Calculated properties

1. clean Si0.75Ge0.25(001)-2×1, strained to the lattice of Si (−1.0%), reaction Al (adatom) + Si (top layer) → Al (top layer) + Si (adatom) (an adatom's exchange into the top layer), 2.36 nm² cell: transition-state theory on HSE06-D3(BJ)//r2SCAN+rVV10 (remark: not checked against measurements; one random arrangement of the alloy) log10 of the rate constant of crossing the barrier in s⁻¹ (400 °C) 3.5, log10 of the rate constant of crossing the barrier in s⁻¹ (600 °C) 5.6, log10 of the rate constant of crossing the barrier in s⁻¹ (800 °C) 7.0, log10 of the rate constant of crossing the barrier in s⁻¹ (1000 °C) 7.9
2. hydroxylated monoclinic HfO2(001), with 7.6 bridging OH per nm², reaction O-H* + GaMe3 → O-GaMe2* + CH4 (first ligand exchange), 1.06 nm² cell: transition-state theory on rev-vdW-DF2//r2SCAN+rVV10 (remark: r2SCAN+rVV10 missed its lab check on barriers) log10 of the rate constant of crossing the barrier in s⁻¹ (from the adsorbed state, 400 °C) 9.7
3. H-terminated Si0.75Ge0.25(001)-(2×1) apart from the reaction site, pseudomorphically strained to Si (−1.0%), reaction Ge2H6(g) → GeH3* + GeH3* (dissociative adsorption) at the two atoms of one dimer (bare Ge and bare Ge), A = 2.36 nm² per surface cell: transition-state theory on rev-vdW-DF2//r2SCAN+rVV10 (remark: r2SCAN+rVV10 missed its lab check on barriers; one random arrangement of the alloy) log10 of the rate constant of crossing the barrier in s⁻¹ (from the adsorbed state, 800 °C) 8.7, log10 of the rate constant of crossing the barrier in s⁻¹ (from the adsorbed state, 1000 °C) 9.3
4. InP(100)-(2×2), ending in P dimers with one H each, etch step *In + *PH + HF(g) + HF(g) → *In-F + *PH-H + HF(g) (HF splitting its H-F bond over In and PH, with a second HF as the proton's relay), surface area of 1.39 nm² per cell: transition-state theory on RPBE//r2SCAN+rVV10 (remark: not checked against measurements) log10 of the rate constant of crossing the barrier in s⁻¹ (from the adsorbed state, 25 °C) -1.2, log10 of the rate constant of crossing the barrier in s⁻¹ (from the adsorbed state, 250 °C) 4.6, log10 of the rate constant of crossing the barrier in s⁻¹ (from the adsorbed state, 600 °C) 7.8
5. Si(100)-(2×1) with one OH and one H per dimer, all OH on the same side of the dimer row, reaction O-H* + HfCl4 → O-HfCl3* + HCl (first ligand exchange), A = 1.18 nm² per surface cell: transition-state theory on ωB97M-V//r2SCAN+rVV10 (remark: r2SCAN+rVV10 missed its lab check on barriers) log10 of the rate constant of crossing the barrier in s⁻¹ (from the adsorbed state, 100 °C) 2.4, log10 of the rate constant of crossing the barrier in s⁻¹ (from the adsorbed state, 200 °C) 4.6, log10 of the rate constant of crossing the barrier in s⁻¹ (from the adsorbed state, 300 °C) 6.0, log10 of the rate constant of crossing the barrier in s⁻¹ (from the adsorbed state, 400 °C) 7.1
6. otherwise clean Si(001)-2×1, with one P atom as the first atom's partner in its dimer, reaction H* + H* → H2(g) (recombinative desorption) at neighbouring atoms of two dimers in one row (Si-H and Si-H), 2.36 nm² cell: transition-state theory on RPBE//r2SCAN+rVV10 (remark: r2SCAN+rVV10 missed its lab check on barriers; a bare dimer is flat rather than buckled in some state) log10 of the rate constant of crossing the barrier in s⁻¹ (400 °C) -0.8, log10 of the rate constant of crossing the barrier in s⁻¹ (600 °C) 2.6, log10 of the rate constant of crossing the barrier in s⁻¹ (800 °C) 4.8, log10 of the rate constant of crossing the barrier in s⁻¹ (1000 °C) 6.3
7. clean Ge(001) 2×1, reaction P (adatom) + Ge (top layer) → P (top layer) + Ge (adatom) (an adatom's exchange into the top layer), A = 2.56 nm² per surface cell: transition-state theory on RPBE//r2SCAN+rVV10 (remark: not checked against measurements) log10 of the rate constant of crossing the barrier in s⁻¹ (300 °C) 7.9, log10 of the rate constant of crossing the barrier in s⁻¹ (400 °C) 8.7, log10 of the rate constant of crossing the barrier in s⁻¹ (500 °C) 9.2
8. otherwise H-covered Si0.5Ge0.5(001)-2×1, strained to the lattice of Si (−2.0%), reaction Ge2H6(g) → GeH3* + GeH3* (dissociative adsorption) at the two atoms of one dimer (bare Ge and bare Ge), 2.36 nm² cell: transition-state theory on HSE06-D3(BJ)//r2SCAN+rVV10 (remark: r2SCAN+rVV10 missed its lab check on barriers; one random arrangement of the alloy) log10 of the rate constant of crossing the barrier in s⁻¹ (from the adsorbed state, 800 °C) 7.6, log10 of the rate constant of crossing the barrier in s⁻¹ (from the adsorbed state, 1000 °C) 8.3
9. α-quartz SiO2(0001) with 9.7 geminal silanols per nm², etch step (*O)2Si(OH)2 + HF(g) + HF(g) → (*O)2SiF(OH) + HF(g) + H2O(g) (HF replacing OH, with a second HF as the proton's relay), 1.44 nm² cell: transition-state theory on ωB97M-V//r2SCAN+rVV10 (remark: r2SCAN+rVV10 missed its lab check on barriers; the products lie above the transition state) log10 of the rate constant of crossing the barrier in s⁻¹ (from the adsorbed state, 25 °C) -0.3, log10 of the rate constant of crossing the barrier in s⁻¹ (from the adsorbed state, 250 °C) 4.8, log10 of the rate constant of crossing the barrier in s⁻¹ (from the adsorbed state, 600 °C) 7.4
10. otherwise hydrogen-terminated GaN(0001) surface with one substitutional indium atom on the nearest same-sublattice top-layer site not bonded to the reaction site, reaction NH2* + H* → NH3(g) (recombinative desorption) at two neighbouring top atoms (Ga-NH2 and Ga-H), H coverage of 3/4 monolayer, surface supercell of 1.05 nm²: transition-state theory on r2SCAN+rVV10 (remark: this method missed its lab check on barriers; the products lie above the transition state) log10 of the rate constant of crossing the barrier in s⁻¹ (700 °C) 5.7, log10 of the rate constant of crossing the barrier in s⁻¹ (900 °C) 6.9, log10 of the rate constant of crossing the barrier in s⁻¹ (1100 °C) 7.7
11. amorphous Ta2O5 with an areal OH density of 4.7 groups/nm², reaction O-HfCl3* + H2O → O-HfCl2(OH)* + HCl (co-reactant's ligand exchange; following O-H* + HfCl4 → O-HfCl3* + HCl; the grafted Hf is bonded to two O and one OH of the surface), A = 1.27 nm² per surface cell: transition-state theory on ωB97M-V//r2SCAN+rVV10 (remark: r2SCAN+rVV10 missed its lab check on barriers; a lower path may exist; one patch of a glass that a learned potential made; other bonds change too; the barrier may be largely the molecule's release from another site; the products lie above the transition state) log10 of the rate constant of crossing the barrier in s⁻¹ (from the adsorbed state, 400 °C) 6.3
12. (0001) surface of ruthenium carrying 8.9 O per nm² on the terrace, etch step *RuO2 + *O → RuO3(g) (the Ru is an adatom, and takes O from the terrace), surface area of 1.01 nm² per cell: transition-state theory on rev-vdW-DF2//r2SCAN+rVV10 (remark: not checked against measurements; the products lie above the transition state) log10 of the rate constant of crossing the barrier in s⁻¹ (25 °C) 5.2, log10 of the rate constant of crossing the barrier in s⁻¹ (250 °C) 8.6, log10 of the rate constant of crossing the barrier in s⁻¹ (600 °C) 10.5